{"compound": "La2Al3Si", "space_group": "P6/mmm", "method": "r²SCAN", "volume [Å³/atom]": 24.4}
{"compound": "Ag2HgGeSeS3", "space_group": "Cm", "method": "HSEsol", "volume [Å³/atom]": 23.1}
{"compound": "Hg5Se", "space_group": "C2/m", "method": "r2SCAN+rVV10", "volume [Å³/atom]": 25.1}
{"compound": "SmTaO4", "space_group": "C2/c", "method": "r²SCAN", "volume [Å³/atom]": 12.9}
{"compound": "EuNi2Sb2", "space_group": "I4/mmm", "method": "r2SCAN+rVV10", "volume [Å³/atom]": 20.2}
{"compound": "MgV3O9", "space_group": "C2/c", "method": "r2SCAN+U", "volume [Å³/atom]": 15.9}
{"compound": "ScZn2Ge", "space_group": "P4/mmm", "method": "r2SCAN+rVV10", "volume [Å³/atom]": 16.1}
{"compound": "Mg3Ta2Al18", "space_group": "Fd-3m", "method": "r²SCAN", "volume [Å³/atom]": 17.3}
{"compound": "CsDyMo2O8", "space_group": "Pccm", "system": "spin-unpolarized", "method": "r2SCAN+rVV10", "volume [Å³/atom]": 15.7}
{"compound": "ZnHfN2", "space_group": "P3m1", "method": "r2SCAN+rVV10", "volume [Å³/atom]": 12.0}
{"compound": "Ti2CrRh", "space_group": "P4/mmm", "system": "spin-unpolarized", "method": "r²SCAN", "volume [Å³/atom]": 14.1}
{"compound": "LaPd2Ga", "space_group": "Pnma", "method": "GGA-PBEsol", "volume [Å³/atom]": 19.2}
{"compound": "MgSb4Te7", "space_group": "P-3m1", "method": "r²SCAN", "volume [Å³/atom]": 33.0}
{"compound": "Sc7Rh2Te2", "space_group": "Imm2", "method": "r²SCAN", "volume [Å³/atom]": 22.0}
{"compound": "MnZnSb", "space_group": "P21/m", "method": "r²SCAN", "volume [Å³/atom]": 18.9}
{"compound": "PrBi7Sn6O24", "space_group": "P1", "method": "r²SCAN", "volume [Å³/atom]": 14.3}